At the one-shot HSE06 on r2SCAN+rVV10 orbitals and geometries level, a vacuum-separated ZrO2 (100) slab containing 6 cation planes and constructed from the non-centrosymmetric orthorhombic structure (space group Pca2_1) (polar axis c, with 4 H2O taken up on each face per 26 Å² cell) (remark: this method missed its lab check; some molecules are loosely bound and turn easily; sensitive to the arrangement of H; the k-mesh can miss a band edge) shows a bulk-based ionization potential (IP) of the surface with higher E_vac of 8.02 eV and an ionization energy (IE) from the bulk VBM to the lower of the two faces' vacuum levels of 6.46 eV. According to r2SCAN+rVV10, a free-standing (110) film of 8 cation layers cut from monoclinic (P21/c) HfO2 (at -1.5% biaxial strain, bare) (remark: the same calculation in HSE06 missed its lab check; the k-mesh can miss a band edge) has a mean bulk-based ionization potential (IP) of the top and bottom surfaces of 6.31 eV. At the HSE06 on r2SCAN+rVV10 geometries level, a vacuum-separated Hf0.5Zr0.5O2 (101) slab containing 8 cation planes and constructed from the non-centrosymmetric orthorhombic structure (space group Pca2_1) (polar axis c, Hf and Zr in alternate planes, with 1 H2O taken up on each face and 1 × (H⁺ taken off on the positive face and H⁺ added on the negative face) per 37 Å² cell) (remark: not checked against measurements; sensitive to the arrangement of H; the k-mesh can miss a band edge) shows an ionization potential (IP) on the positive-polarization side of 6.95 eV, an IE of the P⁻ face of 7.21 eV, an electron affinity (positive polarization face) of 1.47 eV, an electron affinity (EA) on the face with negative polarisation charge of 1.73 eV and a theoretical bandgap (counting any surface states) of 5.5 eV.